First-principles data

Crystal & Space group & experiment & Method & Result \\
\hline
tetragonal CsYH$_4$ & #125 & - & r²SCAN & density 3.68 g/cm³; cohesive energy 2.78 eV/atom \\
cubic FeCuAl$_2$ & #225 & - & r²SCAN & density 5.72 g/cm³; energy above competing phases 24 meV/atom; cohesive energy 4.17 eV/atom; states at Fermi level 0.32 per eV per atom \\
trigonal Mg$_2$As$_2$O$_7$ & #147 & Mg2As2O7 (thortveitite type, C2/m): density 3.982 g/cm³ (directly measured density) & r²SCAN & density 4.46 g/cm³; energy above competing phases 193 meV/atom; cohesive energy 4.49 eV/atom \\
triclinic Sr$_3$Pb$_4$Cu$_2$S$_8$ & #2 & - & r²SCAN & density 5.77 g/cm³; energy above competing phases 36 meV/atom; cohesive energy 4.01 eV/atom \\
rhombohedral KSc$_4$GeAs$_2$Te$_2$ & #166 & - & r²SCAN & density 4.67 g/cm³; energy above competing phases 97 meV/atom; cohesive energy 4.43 eV/atom; states at Fermi level 0.23 per eV per atom \\
monoclinic GdAsO$_4$ & #14 & - & r²SCAN & density 6.44 g/cm³; energy above competing phases 35 meV/atom; cohesive energy 5.58 eV/atom \\
tetragonal SrCu$_2$Ge$_2$ & #139 & - & r²SCAN & density 6.49 g/cm³; energy above competing phases -15 meV/atom; cohesive energy 3.87 eV/atom; states at Fermi level 0.31 per eV per atom \\
trigonal LuNi$_4$ & #151 & - & r²SCAN & density 10.42 g/cm³; energy above competing phases 6 meV/atom; cohesive energy 4.93 eV/atom; states at Fermi level 0.76 per eV per atom \\
hexagonal Mn$_4$NiSb$_4$ & #194 & - & r²SCAN & density 7.18 g/cm³; energy above competing phases 93 meV/atom; cohesive energy 3.27 eV/atom; states at Fermi level 0.47 per eV per atom \\
hexagonal AcF$_3$ & #194 & AcF3 (LaF3 type, P-3c1): density 7.88 g/cm³ (X-ray diffraction) & r²SCAN & density 7.79 g/cm³; energy above competing phases 12 meV/atom; cohesive energy 6.09 eV/atom \\
rhombohedral LuPaO$_4$ & #166 & - & r²SCAN & density 10.27 g/cm³; energy above competing phases 18 meV/atom; cohesive energy 7.64 eV/atom \\
K5LaBi4Te10 & C2/m & - & r2SCAN+rVV10 & density 5.52 g/cm³; energy above competing phases 5 meV/atom; cohesive energy 3.13 eV/atom \\
hexagonal Mg$_2$Co$_3$Ge & #194 & - & r²SCAN & density 5.99 g/cm³; energy above competing phases 40 meV/atom; cohesive energy 3.72 eV/atom; states at Fermi level 0.66 per eV per atom \\
YPtSb & F-43m & - & r²SCAN & density 9.14 g/cm³; cohesive energy 4.89 eV/atom; states at Fermi level 0.005 per eV per atom \\
rhombohedral ordered Mg$_{0.75}$Hg$_{0.25}$Te$_2$ & #148 & - & r2SCAN+rVV10 & density 6.04 g/cm³; energy above competing phases 26 meV/atom; cohesive energy 2.72 eV/atom \\
LaTiN2 & Pmmn & - & r²SCAN & density 6.37 g/cm³; energy above competing phases 22 meV/atom; cohesive energy 6.26 eV/atom; states at Fermi level 0.39 per eV per atom \\